formula & symmetry & method & result \\
\hline
TlAuCl4 & P-1 & r2SCAN+rVV10 & formation enthalpy -0.76 eV atom⁻¹ \\
SrLiN & P4$_2$/mmc & r²SCAN & calculated minimum direct band gap 1.17 eV \\
GaSeCl & Pnnm & r²SCAN & highest hole effective mass in any crystal direction 3.43 mₑ; separation ΔE between the top valence band and the next lower band at the hole band edge 0.01 eV; minimum interband spacing to the next-higher band over near-edge electron states 0.37 eV; minimum splitting between the top two valence bands near the VBM 0.00 eV; electron effective mass averaged in the layer plane from r2SCAN 0.28 mₑ \\
Hg$_6$GeSe & P3m1 & r2SCAN+rVV10 & width of the energy window where the principal components of Re ε differ in sign 0.00 eV; C* (CIE L*C*h) 1; CIELAB L* 77; color coordinate a* -1; colour coordinate b* -1; smallest principal value of ħω_p 2.73 eV \\
HgCsSiTe$_3$ & C2/m & r2SCAN+rVV10 & calculated density 5.57 g cm⁻³; energy above the lowest-energy combination of other phases 16 meV per atom; cohesive energy per atom 2.79 eV atom⁻¹ \\
TlGe3TeI5 & P21/m & optB86b-vdW & atomic volume 35.4 Å3/atom \\
CsPO2S & P21/c & DD-r2SCANH with spin-orbit coupling & calculated E$_g$ 7.38 eV \\
WO2F2 & Cmcm & LDA & formation enthalpy -2.69 eV atom⁻¹ \\